Calculated properties

- Lu3Rh9Sn3Si2 (P-62m, no. 189): DFT-r2SCAN Lu 5d PDOS at E_F (states/eV/Lu atom) 0.13, Lu 4f PDOS at E_F (states/eV/Lu atom) 0.001, Rh 4d PDOS at E_F (states/eV/Rh atom) 0.17, Sn 5s PDOS at E_F (states/eV/Sn atom) 0.043, Sn 5p PDOS at E_F (states/eV/Sn atom) 0.12, Si 3p PDOS at E_F (states/eV/Si atom) 0.092
- Sc3Ga3Al2 (Cmcm): DFT-r2SCAN mean atomic volume 18.5 Å3/atom
- Pt8SiB2 (C2/m, no. 12): DFT-r2SCAN width of the hyperbolic frequency range 0.00 eV, average interband ε₂ between 800 and 2500 nm 45
- CsCuCl3 (C2/c, no. 15): r2SCAN with spin–orbit coupling m_orb(Cu) for M ∥ [0.79 0 1] 0.023 μ_B, μ_orb of Cu (spins ∥ b) 0.039 μ_B
- RbSb2F7 (P21/c): r2SCAN with spin–orbit coupling valence-band spin splitting Δ_v 0.00 meV, linear spin-splitting coefficient for holes 0.00 eV Å, conduction-electron spin splitting 0.00 meV, CB spin-splitting coefficient α 0.00 eV Å
- Sr3Ni2Sn4 (C2/m, no. 12): DFT-r2SCAN Sr 4d PDOS at E_F (states/eV/Sr atom) 0.44, Ni 3d PDOS at E_F (states/eV/Ni atom) 0.64, Sn 5s PDOS at E_F (states/eV/Sn atom) 0.046, Sn 5p PDOS at E_F (states/eV/Sn atom) 0.45
- RuSeS (P213, no. 198): DFT-r2SCAN effective mass of electrons 0.37 m₀
- Rb2Bi2S3F2 (C2/m, no. 12): r2SCAN+rVV10 per-atom electron population of the occupied S(3p) states 4.8, sulfur 3p band centre (filled states only, valence band top at zero) -1.81 eV, per-atom electron population of the occupied F(2p) states 5.7, fluorine 2p band centre (filled states only, valence band top at zero) -4.15 eV
- CdInPuBr6 (P-31c): r2SCAN+U absolute local spin moment on Pu including SOC 4.66 μ_B, net spin moment with SOC 4.86 μB per formula unit
- (NH4)4HgBr6 (P4/mnc, no. 128): r2SCAN+rVV10 bulk modulus B 18 GPa
- Fe2IrCu (Cmmm, no. 65): DFT-r2SCAN maximum spin moment within an atomic sphere 3.14 μ_B, stabilization energy of the best altermagnetic state over the best competing magnetic state -261 meV per magnetic atom
- KSr2PuBr8 (P2/m, no. 10): r2SCAN+U energy above the hull (EAH) 44 meV/atom, crystal density 3.95 g/cm3